| Compound | Case | Method | Remark | Log10 of the uptake rate on Ru(0001) over that on SiOCH (150 °C) | Log10 of the uptake rate on Ru(0001) over that on SiOCH (250 °C) | Log10 of the uptake rate on Ru(0001) over that on SiOCH (350 °C) |
|---|---|---|---|---|---|---|
| Ru(0001) (bare) versus SiOCH, represented by methylated amorphous SiO2 with 2.8 Si–CH3 and 1.4 OH per nm² | initial uptake of RuO4 after the inhibitor butanal (100 Pa; a layer with a one-molecule gap in each cell wherever it stays), gas-phase precursor at a pressure of 10 Pa | transition-state theory on rev-vdW-DF2//r²SCAN+rVV10 (no better than guessing on published processes) | this method missed its lab check on sticking probabilities; first steps on ideal surfaces, not a film's selectivity; one patch of a glass that a learned potential made; the slab may have a lower form; this approach missed its lab check on selectivity; uptake on Ru(0001) may be too high; uptake on SiOCH may be too low | 13.8 | 11.9 | 10.6 |